DFT results

Crystal & Space group & System & Theory & Remark & Result \\
\hline
tetragonal intermetallic Sr2Zn3Al5 & P-4m2 & -1.5% biaxial strain in the (110) plane & DFT (r2SCAN) & - & lattice constant a 4.333 Å; lattice constant c 10.99 Å; density 4.076 g/cm³; mean distance to the nearest neighbour 2.717 Å; shortest distance from Al to its first shell of neighbours 2.533 Å; longest distance from Al to its first shell of neighbours 2.673 Å \\
Pb2NbIrO6 & Fm-3m & - & BLYP & without LO-TO splitting & top optical phonon 729 cm-1 \\
monoclinic Al5N2As2Sb & Cm & - & PET-MAD-S 1.6 (machine-learned potential) & - & shear modulus (Hill average) 44.19 GPa; Young's modulus (Hill average) 115.1 GPa; Poisson's ratio (Hill average) 0.302; longitudinal speed of sound in a polycrystal 6.122 km/s; transverse speed of sound in a polycrystal 3.259 km/s; elastic Debye temperature 418.8 K \\
tetragonal intermetallic Pt4CoNi5 & P4/mmm & - & HSEsol & - & density of states within about 0.2 eV of the Fermi level 0.390 states/eV per atom; spin polarisation near the Fermi level -43.95 %; largest spin moment on one atom 2.156 μB \\
rhombohedral ZnTlN3O6 & R3 & - & DFT (PBEsol) & - & volume 12.3 Å³/atom \\
cubic Bi2Sn2O7 & - & +1% biaxial strain in the (110) plane & hybrid DFT (HSE06) & - & volume 13.7 Å³/atom \\
rhombohedral intermetallic Co2NiAl5 & R-3m & - & MACE-MPA-0 (machine-learned potential) & - & lowest optical phonon at the zone centre (negative if imaginary) 58.32 cm⁻¹ \\
tetragonal lutetium manganese iridium arsenide Lu2MnIr4As3 & P-4m2 & - & DFT (r2SCAN) & not the ground state; doubtful & energy of formation -0.74 eV/atom \\
ZrMn2Cu3 & P4/mmm & - & MACE-MPA-0 (machine-learned potential) & - & highest zone-centre vibration of the computed cell 218.2 cm⁻¹ \\
cubic intermetallic AgNiSn & F-43m & - & PET-OMat-S (machine-learned potential) & - & longitudinal speed of sound in a polycrystal 3.864 km/s; transverse speed of sound in a polycrystal 1.694 km/s; elastic Debye temperature 214.4 K \\
trigonal lead niobium titanium oxide Pb3Nb2TiO9 & P-3m1 & - & hybrid DFT (HSE06) & - & volume 12.9 Å³/atom \\
triclinic Cu2AlGaSSe3 & P1 & - & DFT (PBEsol) & - & hole mass (harmonic mean over directions) 0.282 m_e \\
cubic rubidium mercury fluoride Rb2HgF6 & Fm-3m & +0.8% uniaxial strain along [001] & DFT (r2SCAN) & doubtful: the average over energy may be far from the value at the Fermi level itself, and can even change the other way & density of states within about 0.2 eV of the Fermi level 0.957 states/eV per atom \\
cubic intermetallic RhAg7 & Fm-3m & - & DFT (PBEsol) & - & bulk modulus 134 GPa \\
orthorhombic zirconium cobalt silicide Zr3Co4Si4 & Immm & -0.8% biaxial strain in the (001) plane & DFT (r2SCAN) & - & lattice constant a 3.742 Å; lattice constant b 6.374 Å; lattice constant c 12.72 Å; density 6.807 g/cm³; mean distance to the nearest neighbour 2.432 Å; shortest distance from Si to its first shell of neighbours 2.318 Å \\
Ti4CuNi & P4/mmm & at 2 GPa & DFT (PBEsol) & - & calculated band gap 0.00 eV \\